Simulation summary

| crystal | space group | system | functional | remark | result |
|---|---|---|---|---|---|
| orthorhombic NiAu$_5$Cu$_6$ | Cmmm | neutral vacant Au site (site 3 of 3), 36-atom cell, chemical potentials of the pure elements | MACE-MPA-0 (machine-learned potential) | - | formation energy 0.9 eV |
| tetragonal HfGeO$_4$ | P4/nbm | Sc replacing Hf, sublattice concentration 1/8 | DFT (r2SCAN) | - | computed widest gap near the Fermi level 4.560 eV; computed gap between filled and empty levels 0.000 eV |
| monoclinic HgZn$_2$Te$_3$ | Cc | - | Stillinger-Weber (force field) | - | lowest optical phonon at the zone centre (negative if imaginary) 48.68 cm⁻¹ |
| Hf2Pt12AlGa | I4/mmm | - | DFT-PBEsol | - | bulk modulus 252 GPa |
| Cd3Hg2S2Te3 | Cm | - | MS1 | - | computed band gap 0.0 eV |
| tetragonal Y$_2$HfGa$_2$ | P4/mbm | (100) surface, 18.2-Å-thick slab | r2SCAN+SOC | - | density of states within about 0.2 eV of the Fermi level 0.924 states/eV per atom |
| cubic ScTaRuIr | F$\bar{4}$3m | Hf replacing Ta, sublattice concentration 1/8 | r2SCAN+SOC | - | density of states within about 0.4 eV of the Fermi level 0.756 states/eV per atom |
| tetragonal Ti$_3$Ru | P4/mmm | Hf replacing Ti (14-fold site), sublattice concentration 1/24 | DFT (r2SCAN) | - | substitution energy 0.2 eV |
| orthorhombic TiW$_2$AgAl$_5$ | Fmm2 | (010) surface, 6.7-Å-thick slab | r2SCAN+rVV10 | doubtful: it includes the strain energy of another functional's geometry | surface energy 2.1 J/m2 |
| RuCoCu2Al5 | Imm2 | (010) surface, 6.2 Å film | DFT (r2SCAN) | doubtful: it includes the strain energy of another functional's geometry | surface energy 1.3 J/m2 |
| Pd9Ni2Te | P4/mmm | neutral Te-on-Pd antisite (site 4 of 4), 24-atom cell | PBEsol+DMFT | - | largest lasting moment of a d shell in the paramagnet 0.741 μB; largest instantaneous moment of a d shell 1.052 μB |
| trigonal Cd$_2$Hg$_2$Se$_3$Te | P3m1 | neutral H interstitial defect, supercell of 32 atoms | BEEF-vdW | - | computed gap between filled and empty levels 0.000 eV |
| NbW3SSe7 | Pm | neutral W vacancy (site 1 of 3), 24-atom cell | rVV10 | doubtful: the cell, or its vacuum, may be too small for this result | density of states within about 0.4 eV of the Fermi level 0.230 states/eV per atom |
| orthorhombic CaAs$_2$ | Pnma | (010) surface, 5.7-Å-thick slab | DFT-PBEsol | - | surface energy 0.9 J/m2 |
| trigonal Pb$_3$SSe$_2$ | P$\bar{3}$m1 | (11$\bar{2}$0) surface, 6.4-Å-thick slab | optB86b-vdW | doubtful: it includes the strain energy of another functional's geometry | surface energy 0.7 J/m2 |
| Sc2Ge2O7 | Fd-3m | - | DFT (r2SCAN) | - | formation energy -2.8 eV/atom |
| Li2AgInCl6 | R3, rhombohedral | neutral v_Li center (site 1 of 2), 30-atom simulation cell, with respect to the elemental phases | DFT-PBEsol | - | formation energy 3.9 eV |
| RbMnP | P4/nmm | - | DFT-PBEsol | - | volume 27 Å³/atom |
| tetragonal MgAu$_5$As | P4/mmm | neutral vacant Mg site, 28-atom cell, chemical potentials of the pure elements | hybrid DFT (HSE06) | doubtful: it includes the strain energy of another functional's geometry | formation energy 2.0 eV |
| (100) URu2Si2 surface | I4/mmm, tetragonal | slab thickness = 4.1 Å | DFT (r2SCAN) | not the ground state; doubtful: this method may have relaxed the cell to another structure than the given one | surface energy 2.1 J/m2 |
| tetragonal ZrIn$_2$Ga | I4/mmm | - | DFT (r2SCAN) | - | density of states within about 0.2 eV of the Fermi level 0.277 states/eV per atom; mean Fermi velocity 7.928 10⁵ m/s |
| trigonal Ta$_5$VC$_3$ | P3m1 | neutral vacant Ta site (site 3 of 5), 36-atom cell, chemical potentials of the pure elements | hybrid DFT (HSE06) | doubtful: it includes the strain energy of another functional's geometry | formation energy 5.5 eV |
| monoclinic Al$_2$PN | Cm | - | PET-MAD-S 1.6 (machine-learned potential) | - | elastic Debye temperature 694.8 K |
| orthorhombic Cs$_2$Pt$_3$Te$_4$ | Fmmm | - | SOGGA | doubtful: it includes the strain energy of another functional's geometry | formation energy -0.6 eV/atom |